Compound, Space group, Case, Method, Remark, Formation energy [eV/atom], experiment
Ag3AsSe4, Pmn2_1, -, PET-MAD-S 1.6 (machine-learned potential), -, -0.1, -
SnPbMgS3, P3m1, -, SCAN+rVV10, doubtful: it includes the strain energy of another functional's geometry, -0.9, -
Au2ScMg, Fm-3m, -, HSE06, doubtful: it includes the strain energy of another functional's geometry, -0.8, -
Ru2ScGe2, I4/mmm, -, HSE06, -, -0.7, -
Sc2O3, R-3c, -, r2SCAN-L, -, -3.7, "Sc2O3 (cubic, Ia-3): formation enthalpy -1909 kJ/mol"
TaHfS3Se, Pm, "2D form, 1-layer", optB88-vdW, doubtful: it includes the strain energy of another functional's geometry, -1.4, -
HgCd3S4, Pmn2_1, -, HSE06, -, -0.6, -
W2Nb2O11, R-3m, "2D form, 1-layer", r2SCAN+rVV10, -, -2.5, -
Ga2V3TaC2, P3m1, -, r2SCAN+D3(BJ)-ATM, doubtful: it includes the strain energy of another functional's geometry, -0.6, -
RuSrSi2, P2_1/m, -, mBEEF, doubtful: it includes the strain energy of another functional's geometry, -0.5, -
SnCdRb2Te4, I-42m, -, HSE06, -, -0.8, -
Sn2AlNb5, I4/mcm, -, PET-OMat-S (machine-learned potential), -, -0.2, -
Al2Th2C3, Pnnm, -, PET-MAD-S 1.6 (machine-learned potential), -, -0.5, -
scrutinyite-type SnO2, -, -, r2SCAN, -, -1.9, "SnO2 (cassiterite, P42/mnm): formation enthalpy -581 kJ/mol, or -2.01 eV/atom (298 K)"
Ni3CuRu2W2, Fmmm, -, RPA@r2SCAN, -, 0.1, -
WSSe, Pmma, -, PET-OMat-S (machine-learned potential), doubtful: it includes the strain energy of another functional's geometry, -0.7, -
InWO4, Cmmm, -, BEEF-vdW, doubtful: it includes the strain energy of another functional's geometry, -1.8, -
Zn3Mg2S3O2, P1, -, SCAN+rVV10, -, -1.6, -
Al2TeSe4, I4/m, -, HSE06, -, -0.7, -
SnAg2MgTe4, I-42m, -, r2SCAN, -, -0.4, -
Sn3Ba4GeO12, P1, -, HSE06, -, -2.2, -
Pb2NaLiCl6, R3, -, PBEsol, -, -1.4, -
Pd4WV, P4/mmm, -, r2SCAN+rVV10, doubtful: it includes the strain energy of another functional's geometry, -0.1, -
RbSbS2, P-1, -, r2SCAN+SOC, doubtful: it includes the strain energy of another functional's geometry, -0.9, -
In2CuAgSe2Te2, C2, -, MACE-MPA-0 (machine-learned potential), -, -0.4, -
Sn4In3AlBa4H4, P3m1, -, MACE-MPA-0 (machine-learned potential), -, -0.5, -
Zn2La3, I4/mmm, -, vdW-DF3-opt2, -, -0.3, -
NaNb3O8, Ibam, -, LDA, doubtful: it includes the strain energy of another functional's geometry, -3.0, -
Rh2ThB2C, I4/mmm, -, r2SCAN, -, -0.8, -
AlGa2Sc4BN8, P1, -, LAK, doubtful: it includes the strain energy of another functional's geometry, -1.2, -
MgCoO3, R-3, -, HSE06, doubtful: it includes the strain energy of another functional's geometry, -1.7, -
Al5GaNi6, Cmmm, -, HSE06, doubtful: it includes the strain energy of another functional's geometry, -0.7, -